{"formula": "bare Rh(111) substrate", "case": "ordered monolayer of the alcohol C10H5F17O (R-OH → RO* + ½ H2, R = 1H,1H,2H,2H-perfluorodecyl), 2.68 molecules per nm², 1 per cell", "xc": "r²SCAN+rVV10 on rev-vdW-DF2 geometries", "remark": "not checked against measurements", "ΔE_rxn per molecule (vs uncoated surface + gas, negative if favourable) [eV]": -1.26, "bare-substrate work function [eV]": 5.24}
{"formula": "hexagonal gallium nitride", "case": "Cd–vacancy complex (Cd(Ga)–V(Ga)), net spin 2 μB at charge +2 and 1 μB at charge +1", "xc": "HISS + one-dimensional multiphonon theory with HSE06 coupling", "remark": "the same atoms are lower as another defect; such values missed their lab check badly, and real capture can be far faster", "direct NMP hole capture cross section, 300 K, charge state +1 [cm²]": 2.2e-18}
{"formula": "Pca2_1 Hf0.5Zr0.5O2 (010) slab in vacuum (6 cation layers)", "case": "polar axis c, Hf and Zr in alternate planes, with 1 HCl taken up on each face per 27 Å² cell", "xc": "one-shot HSE06 on r²SCAN+rVV10 orbitals and geometries", "remark": "not checked against measurements; the bare film is only metastable", "adsorption energy per HCl relative to the bare film (negative if favorable) [eV]": -1.885}
{"formula": "O at a subsurface interstitial site of the Ni/Si-terminated NiSi(010) surface", "case": "axes b < a < c, 1.7 O atoms/nm², most stable site up to 2.15 Å deep", "xc": "BEEF-vdW on rescaled rev-vdW-DF2 geometries", "remark": "the same calculation in rev-vdW-DF2 missed its lab check on pure metals", "E_abs (O reference: H2O(g) − H2(g), exothermic if < 0) [eV]": 1.78, "energy relative to the O adatom [eV]": 2.88}
{"formula": "hexagonal La2O3", "sg": "P-3m1", "case": "Y on La's site next to Zr on La's site, charge +1, on the O site with 4 La at 2.37 to 2.45 Å, atom: O with 1 Zr at 2.18 Å, 1 Y at 2.52 Å and 4 La at 2.67 to 3.23 Å, 2.2 Å from the defect", "xc": "r²SCAN ΔSCF", "remark": "such values missed their lab check", "O 1s BE shift referenced to the same crystallographic site in the pristine host [eV]": 0.51, "O 1s BE shift referenced to the mean over O sites in the pristine host [eV]": 0.25, "initial-state component of the oxygen 1s XPS chemical shift, referenced to the same crystallographic site in the defect-free host [eV]": 0.39, "ΔE_B(O 1s) due to final-state effects (vs. the same site in the pristine host) [eV]": 0.12}
{"formula": "C on O's site with added H near the interface of amorphous Al2O3 on amorphous InGaZnO4", "case": "0.1 Å into the amorphous InGaZnO4 from interface 2", "xc": "HSE06", "remark": "one site in one model; a metastable level; the glass itself may hold the carrier; the passivant doesn't stay bonded at the defect; an unsure charge correction; its depth differs with its charge; this method missed its lab check", "+2/+1 CTL referenced to the VBM of amorphous InGaZnO4 [eV]": 1.85}
{"formula": "amorphous HfO2 on monolayer MoS2", "case": "Hf atom (bonded to 6 O at 1.96 to 2.30 Å; 1.9 Å from the defect's centre; 2.2 Å into the amorphous HfO2 from the interface) at an O vacancy (charge +2; 1.1 Å into the amorphous HfO2 from the interface) in a stack", "xc": "HSE06 ΔSCF on HSE06+D3(BJ) geometries", "remark": "atoms' shifts narrowly missed their lab check; one small model of the interface; the defect has rebonded away from its first site; the frozen core made Hf's shifts 21% too large in test molecules", "Hf 4f core-level shift relative to the same atom in the defect-free structure [eV]": 0.97}
{"formula": "reaction of gaseous Mo(PF3)6 with 2 SiH3N(CH3)2(g) to give solid MoSi2, 6 PF3(g), 2 CH3NCH2(g) and 4 H2(g)", "xc": "r²SCAN+rVV10//rev-vdW-DF2", "remark": "this method missed its lab check, putting depositions too far uphill", "ΔE_el for the reaction [eV]": 5.80, "Gibbs reaction energy at 200 °C, all gases at 1 bar each [eV]": -1.34, "Gibbs reaction energy at 300 °C, all gases at 1 bar each [eV]": -2.64, "Gibbs reaction energy at 400 °C, all gases at 1 bar each [eV]": -3.93}
{"formula": "ZrB2 (zirconium diboride)", "sg": "P6/mmm, hexagonal", "case": "Sb diffusion via vacancies, on Zr's site, paired with a vacancy of Zr, rich limits set by the pure elements or spontaneous vacancies, ignoring other compounds", "xc": "optB86b-vdW on r²SCAN geometries", "remark": "the same calculation in r2SCAN missed its lab check; may not be converged with the cell's size; an upper bound; diffusion in real samples may be far faster", "diffusion activation energy at the equilibrium vacancy concentration under Zr-rich conditions [eV]": 9.69, "diffusion activation energy at the equilibrium vacancy concentration under B-rich conditions [eV]": 6.53}
{"formula": "product complex of the gas-phase ligand exchange Pt(MeCp)(CH3)3 + SiCl4 → Pt(MeCp)(CH3)2Cl + SiCl3CH3", "case": "singlet", "xc": "ωB97X-D3(BJ)", "Pt-C internuclear distance for the bond broken in going from reactants to products [Å]": 4.69, "MBO(Pt–C) for the bond broken during the reaction": 0.00, "Si-Cl internuclear distance for the bond broken in going from reactants to products [Å]": 4.31, "MBO(Si–Cl) for the bond broken during the reaction": 0.00, "Pt–Cl distance (bond formed in the reaction) [Å]": 2.32, "MBO(Pt–Cl) for the bond formed during the reaction": 0.75}
{"formula": "intermediate, Si-C cleavage in Si(OH)3-CH3 by OH⁻ (aq), low-k OSG cluster model", "case": "4 further explicit waters, etchant at 1 mol/L, associative path; at this point: adduct", "xc": "ωB97M-V/SMD//B3LYP-D4", "Wiberg bond index (WBI) for the Si-C bond to the departing group": 0.76, "net atomic charge of the silicon centre from intrinsic atomic orbitals [e]": 1.76, "intrinsic atomic orbital (IAO) charge of the departing carbon [e]": -0.92}
{"formula": "one Br atom on free-standing graphene with a divacancy whose 4 rim atoms are replaced by N and O in turn", "xc": "rev-vdW-DF2 on r²SCAN+rVV10 geometries", "remark": "r2SCAN+rVV10 missed the one such barrier measured; bonds of the sheet break open; the atom probably desorbs more easily than it passes; partly strain, at r2SCAN+rVV10's lattice constant", "energy barrier for passing through the sheet from the landing site [eV]": 2.97}
{"formula": "first transition state in the aqueous cleavage of the Si-H bond of SiH(SiH3)(OH)-H (a cluster model of silicon) by OH⁻", "case": "3 further explicit waters, etchant at 1 mol/L, associative path; at this point: Si-O forms", "xc": "ωB97M-V/SMD//B3LYP-D4", "Wiberg bond index (WBI) for the Si-H bond to the departing group": 0.89, "net atomic charge of the silicon centre from intrinsic atomic orbitals [e]": 0.88, "intrinsic atomic orbital (IAO) charge of the departing hydrogen [e]": -0.19, "Wiberg index for the partially formed Si-O bond": 0.16}
{"formula": "gaseous Ti(OMe)4(SMe2)", "case": "name: (dimethyl sulfide)tetramethoxotitanium", "xc": "binary-encounter-Bethe (BEB) theory on G0W0 levels//ωB97X-D3(BJ)", "remark": "not checked against measurements", "total electron ionization (EI) cross-section maximum [Å²]": 34.8, "peak position of the electron-impact ionization cross section [eV]": 77}
{"formula": "a-SiO2 (4.1 OH/nm²)", "case": "band of the antisymmetric Si-Cl stretch of Cl bonded to Si (the lower in wavenumber of 2 such; one mode per cell) at the reacting site after the step O-H* + SiCl4 → O-SiCl3* + HCl, 1.5 nm² cell", "xc": "rev-vdW-DF2", "remark": "such values missed their lab check in r2SCAN+rVV10; one small patch, and a learned potential made the glass; the product may have lower forms", "harmonic vibrational wavenumber ν̃ [cm-1]": 574}
{"formula": "beta-silicon nitride", "case": "Ti–vacancy complex (Ti(Si)–V(N)), on the N site with 3 Si neighbours at a mean 1.73 Å, net spin 0 μB at charge +3 and 1 μB at charge +2, in a metastable form at charge +3", "xc": "HSE06", "remark": "one charge is never the lowest (negative U)", "ΔQ in the one-dimensional configuration coordinate diagram (+3/+2) [amu^½ Å]": 3.49, "largest atomic displacement between the +3 and +2 charge states [Å]": 0.59}
{"formula": "gaseous Ni(CO)2", "case": "name: dicarbonylnickel", "xc": "ωB97M-V//ωB97X-D3(BJ)", "remark": "the double hybrid and the other functionals disagree", "adiabatic electron affinity E_ea [eV]": 0.46}
{"formula": "amorphous indium gallium zinc oxide with an atomic ratio of In:Ga:Zn = 4:1:1", "case": "H atom (of a hydroxyl; nearest O at 0.984 and 1.89 Å; its O has In at 2.14 Å (which has 5 O), Zn at 2.21 Å (4 O), In at 2.27 Å (6 O)) at interstitial H (charge -1; as a hydroxyl; nearest metals In at 2.4 Å, Ga at 2.5 Å, In at 2.5 Å, In at 2.6 Å and Zn at 2.7 Å)", "xc": "LAK on r²SCAN geometries", "remark": "such values missed their lab check, which had only other elements; a learned potential made the glass; it may ionize in a larger cell; metals trap two of the electrons, and in HSE06 such forms are almost never as stable as charge +1; includes a lasting rearrangement of the glass", "quadrupolar coupling C_Q(²H) [MHz]": 0.232, "asymmetry parameter η of the electric field gradient tensor": 0.06}
{"formula": "alpha-alumina", "sg": "R-3c, rhombohedral", "case": "C–Si complex (C(O)–Si(Al)), charge +1, spin 1, about C1 symmetry, nucleus: C with 1 Si at 1.83 Å and 3 Al at 2.00 to 2.18 Å, part of the defect and with the most spin", "xc": "r²SCAN on HSE06 geometries", "remark": "in a test radical the isotropic part was over 25% off the all-electron value", "¹³C Fermi contact term a [MHz]": 84.6, "anisotropic ¹³C HFC A_aniso (A∥ = A_iso + 2A_aniso) [MHz]": -35.5}
{"formula": "outward diffusion of P at the stepped Ru(10-15) surface", "case": "1.0 P atoms/nm², from its most stable site 2.15 to 4.3 Å deep to that on the surface", "xc": "BEEF-vdW on rescaled rev-vdW-DF2 geometries", "remark": "not checked against measurements; metastable, as a structure with a displaced host atom lies over 1 eV lower; a lower route may have been missed; not the effective barrier, as the route passes a lower minimum that would trap the atom", "transition-state energy relative to the initial state, excluding zero-point energy [eV]": 0.04}
{"formula": "a free-standing (100) film of 6 cation layers cut from antipolar orthorhombic (Pbca) HfO2", "case": "indexed on a 10.0 × 5.2 × 5.0 Å cell, with 1 × (O added as a peroxide) on each face per 26 Å² cell", "xc": "PBEsol on r²SCAN+rVV10 geometries", "remark": "not checked against measurements; the bare film is only metastable", "adsorption energy per O atom as peroxide, relative to the bare film and O2 (negative if favorable) [eV]": 0.088}
{"formula": "Ti2N (dititanium nitride)", "sg": "P4_2/mnm, tetragonal", "case": "La atom occupying a Ti lattice site", "xc": "r²SCAN", "local magnetic moment on La [μB]": 0, "defect relaxation volume [Å³]": 15.6, "minimum La-N distance [Å]": 2.29}
{"formula": "cubic gallium phosphide", "case": "N–vacancy complex (N(P)–V(Ga)), charge -1, spin 1, about C3v symmetry, nucleus: P with 3 Ga at 2.34 to 2.36 Å, with the most spin, mean of 3 alike", "xc": "r²SCAN on HSE06 geometries", "spin-up minus spin-down electron count in the atom's Voronoi cell [electrons]": 0.442}
{"formula": "H interstitial near the amorphous Al2O3/amorphous SiO2 interface", "case": "4.7 Å into the amorphous SiO2 from interface 1, bonded to 1 O at charge +1, bonded to 1 Si at charge -1", "xc": "TASK", "remark": "one site in one model; a metastable level in HSE06; includes a wider rearrangement of the stack; the H stays a proton, with its electrons on the stack's own atoms; not converged with the cell's size; the same calculation in HSE06 missed its lab check", "+1/0 CTL referenced to the VBM of amorphous Al2O3 [eV]": 3.95}
{"formula": "aqueous cleavage of the Si-O bond of Si(OH)3-OSO2OH (a cluster model of SiO2 in sulfuric acid) by water (helped by NH3)", "case": "3 further explicit waters, etchant at 1 mol/L, an alternative to the lowest path found, associative path", "xc": "ωB97M-V/SMD//B3LYP-D4", "remark": "this method missed its lab check", "Δ‡G at 25 °C (greatest increase from the reactants or any preceding local minimum) [kJ/mol]": 38.9}
{"formula": "amorphous In-Zn oxide (In:Zn = 1:2)", "case": "Zn atom (with a share of the trapped electrons; neighbours O at 1.94, 1.98 and 2.02 Å; nearest metal Zn at 2.42 Å; 2.9 Å from the defect) at an O vacancy holding one H (charge -1; as H on metal; the missing O was bonded to 3 In and 2 Zn; nearest metals In at 1.8 Å, Zn at 2.1 Å, In at 2.3 Å, In at 2.8 Å and Zn at 2.9 Å)", "xc": "LAK ΔSCF on r²SCAN geometries", "remark": "not checked against measurements; a learned potential made the glass; it may ionize in a larger cell; metals trap two of the electrons, and in HSE06 such forms are almost never as stable as charge +1; without the cell's charged background, about 0.2 eV higher per unit of positive charge", "ΔE_B(Zn 2p) with respect to the pristine-film Zn average [eV]": -0.15}
{"formula": "amorphous indium gallium zinc oxide with an atomic ratio of In:Ga:Zn = 1:3:2", "case": "In atom (bonded to 5 O; 2.63 Å from the defect) at interstitial H (charge +1; as a hydroxyl; nearest metals Ga at 2.4 Å, In at 2.6 Å, Ga at 2.7 Å, Zn at 2.9 Å and Ga at 3.2 Å)", "xc": "HSE06 on r²SCAN geometries", "remark": "such values missed their lab check, which had only other elements; a learned potential made the glass", "¹¹⁵In quadrupolar coupling constant C_Q [MHz]": -367}
{"formula": "the reaction SiH3Cl* → SiH3* + Cl* on Si-terminated NbSi2(10-12) precovered with 3.9 N(CH3)2 per nm²", "case": "1.53 nm² cell", "xc": "harmonic transition-state theory on optB88-vdW//rev-vdW-DF2", "remark": "the same calculation in rev-vdW-DF2 missed its lab check on clean surfaces' barriers; the layer rearranges into a higher form than its reference, and a lower one may exist; any barrier to entering the layer is left out; only an estimate, as no saddle converged", "log10 of the probability of reaction per impinging gas molecule at 300 °C, provided the layer does not block it": -4.9}
{"formula": "transition state for the gas-phase ligand-exchange reaction TiI4 + Ga(CH3)3 → Ti(CH3)I3 + Ga(CH3)2I", "case": "singlet path, step 2 of 2", "xc": "ωB97X-D3(BJ)", "imaginary-mode wavenumber (magnitude) [cm-1]": 52, "net charge of the first reactant fragment from Hirshfeld population analysis [e]": -0.15}
{"formula": "gaseous Se(SH)", "case": "name: (sulfanyl)selenium", "xc": "binary-encounter-Bethe (BEB) theory on Hartree-Fock orbitals with an ωB97M-V threshold", "remark": "this method missed its lab check", "total electron ionization (EI) cross-section maximum [Å²]": 8.15}
{"formula": "O substituting for N at the Σ5 (210)[001] symmetric tilt grain boundary in rock-salt TiN", "case": "one solute atom per 0.80 nm²", "xc": "PBEsol", "remark": "not checked against measurements", "minimum segregation energy over all sites, relative to a substitutional site in bulk TiN (negative if bound) [eV]": -0.37}
{"formula": "interstitial oxygen close to the interface between SiO2 and GaN(1-100)", "case": "0.7 Å into the amorphous SiO2 from interface 1, bonded to 2 Ga + 1 Si at charge +2, bonded to 1 Ga + 1 Si at charge -2", "xc": "HSE06", "remark": "one site in one model; the defect moves or rebonds away from this site; this method missed its lab check", "isotropic 14N hyperfine parameter at the most spin-polarized atom in charge state +1 [MHz]": 38.1}